First-principles data

C₂HfS₂Sc₃ [#156] | PET-OMat-S (machine-learned potential) | V/N 15.3 Å^3/atom
GeSi₄Sn [#119], neutral antisite germanium on the tin sublattice (GeSn), 30-atom supercell | HSE06 | computed largest gap near EF 0.916 eV | computed gap between the highest occupied and lowest unoccupied levels 0.916 eV
S₅Se₃TaW₃ [#8], neutral antisite selenium on the tungsten sublattice (SeW) (site 2 of 3), 24-atom cell, chemical potentials of the pure elements | HSE06+D3(BJ) (remark: doubtful: it includes the strain energy of another functional's geometry) | defect formation enthalpy ΔHf 4.57 eV
BeAg2SnS4 [I-4], (100) surface, 8.4 Å film | r²SCAN | computed lowest direct bandgap 1.665 eV
AgAl₄Pd₃Y₂ [#21], platinum-for-palladium substitution (PtPd) (4-fold site), site fraction 1/9 | PBEsol | N(E) within ~0.4 eV of EF 0.605 states/eV per atom
AlZnZr₂ [#38], (0 1 0) facet, 10.1 Å thick layer | HSE06 | N(E) within ~0.2 eV of EF 0.774 states/eV per atom
Ge₄MgPd₃Sr₂ [#21], lanthanum-for-strontium substitution (LaSr), site fraction 1/6 | HISS | N(E) within ~0.4 eV of EF 0.369 states/eV per atom
NNbO₃Zr [#4], neutral nitrogen vacancy (VN), 24-atom supercell | r2SCAN0 (remark: doubtful) | computed largest gap near EF 2.048 eV